formula; method; remark; energy of reaction with all species adsorbed separately [eV]
the reaction MoO2Br2* + H* → MoO2Br* + HBr* on Mo(111); RPBE//rev-vdW-DF2; this method puts whole depositions too far uphill; 1.67